First-principles data

Q: What does r²SCAN+rVV10 give for the etch step *TiCl + HCl(g) → *TiCl-Cl + H (on 1 O) (HCl splitting its H-Cl bond; once the site has reacted with 1 HCl) on bare anatase TiO$_{2}$(101) (1.16 nm² cell) (remark: not checked against measurements)?
A: The pre-reaction adsorption energy, negative for a bound state is -0.74 eV.

Task: estimate the PBE0-D3(BJ)//ωB97X-D3(BJ) result for dissociative electron ionisation of an isolated AlH(NH$_{2}$)$_{2}$ molecule giving neutral Al(NH$_{2}$)$_{2}$, H⁺ and 2 outgoing electrons (remark: not checked against measurements).
Answer: thermochemical reaction threshold ΔE(0 K) 17.15 eV

Q: What does r²SCAN+rVV10 give for ZnMe2 adsorbed on bare amorphous InGaZnO4 (coverage 0.86 per nm², intact) (remark: one small patch, and a learned potential made the glass; at best metastable, as a reacted form is lower in r2SCAN+rVV10)?
A: The surface preparation energy (distortion to the adsorption geometry) is 0.59 eV, the ΔE$_{def}$ of the adsorbate is 1.07 eV, the adsorbate-surface interaction energy relative to the deformed fragments is -3.00 eV and the ΔE$_{c}$,nl on adsorption (nonlocal dispersion term) is -0.29 eV.

Q: What does HSE06 hybrid DFT give for InPd$_{5}$As in P4/mmm (r2SCAN structure)?
A: The ρλ along the a axis at constant λ is 39.6 ×10⁻¹⁶ Ω m², the product of bulk resistivity and electron mean free path for current along c, with constant mean free path is 27.7 ×10⁻¹⁶ Ω m² and the resistivity × mean free path (constant MFP, based on direction-averaged conductivity) is 34.6 ×10⁻¹⁶ Ω m².